Computed values

formula & system & functional & remark & N 1s binding energy (referenced to the vacuum level of the adsorbate-free surface, calibrated to one measured line) [eV] & XPS chemical shift of N 1s from the substrate component [eV] \\
\hline
Si$_3$N$_4$ (amorphous, 4.3 NH$_2$ + 4.3 NH per nm²) & N atom (bonded to 2 C and Ti, and to Si of the surface) of intact adsorbed Ti(NMe2)4, coverage = 0.86/nm2 & PBEsol ΔSCF on r²SCAN+rVV10 geometries & its lab check passed, but had no case like this; one small patch, and a learned potential made the glass; the surface is metastable, as it has a lower form; partly dissociated, with a bond stretched by over 18%; a bond of the surface opens & 403.49 & 2.33 \\